Simulation summary

| formula | case | functional | remark | result |
|---|---|---|---|---|
| HCO* → CO* + H* on the Si-terminated CoSi2(111) surface | - | r2SCAN+rVV10//rev-vdW-DF2 | not checked against measurements | reaction energy with each species adsorbed separately -0.67 eV |
| rutile TiO2 | silver incorporated on the titanium sublattice, spin-polarized, total moment 0 μB at charge state -1 and 1 μB at charge state -2, not the lowest-energy structure but a metastable one at charge state -2 | DD-r2SCAN + one-dimensional multiphonon theory with HSE06 coupling | the spin is unsure; a lower electronic state was found; depends on the cell's size; the host also self-traps holes; other routes probably dominate; such values missed their lab check badly, and real capture can be far faster | direct nonradiative multiphonon hole capture cross section at T = 300 K, initial charge state -2 1.6e-17 cm² |
| OH-terminated α-cristobalite SiO2(101), 4.9 single SiOH/nm² | reaction O-GaMe2* + H2O + H2O → O-GaMe(OH)* + CH4 + H2O (co-reactant's ligand exchange; following O-H* + GaMe3 → O-GaMe2* + CH4; the grafted Ga is bonded to one O and one OH of the surface), 1.63 nm² supercell | ωB97M-V//r2SCAN+rVV10 with a CCSD(T) cluster correction | r2SCAN+rVV10 missed its lab check on barriers | energy barrier measured from the adsorbed state 1.41 eV; transition-state energy relative to the separated reactants -0.02 eV; barrier for the back reaction of the adsorbed products 2.07 eV |
| protonation of adsorbed acac by H2O* to form Hacac* and OH* on Rh(211) | Hacac: acetylacetone (enol), acac: acetylacetonate | harmonic transition-state theory on RPBE//rev-vdW-DF2 | - | common logarithm of the rate constant of the forward reaction in s⁻¹ per site, at 200 °C and unit coverages 10.2; common logarithm of the rate constant of the forward reaction in s⁻¹ per site, at 300 °C and unit coverages 10.4; common logarithm of the rate constant of the forward reaction in s⁻¹ per site, at 400 °C and unit coverages 10.6; 300 °C reverse rate constant per site at unit coverages, log10(k/s⁻¹) 10.8 |